r2SCAN predicts that W5Mo3 [P2] (at 12 GPa) has a V/N of 15.3 Å3/atom.

PBEsol gives TiSnS4 [I-4] (+1.5% uniaxial strain along [001]) a theoretical minimum direct energy gap of 1.009 eV.

rev-vdW-DF2 gives a sheet of MoS2 an average two-dimensional elastic modulus E2D of 129.0 N/m.

PBE gives TiBiFe2O6 [R3] (-1.5% uniaxial strain along [11-20]) (remark: doubtful: the cells may differ in a second way, such as a distortion that only some of them made, so their differences needn't come from the stated change) a lattice parameter a of 5.336 Å, a unit cell dimension c of 14.50 Å, a ρ of 6.544 g/cm³, a nearest-neighbor distance averaged over all atoms of 1.978 Å, a minimum distance from O to its nearest neighbors of 1.899 Å and a longest O–neighbour distance in the first coordination sphere of 2.302 Å.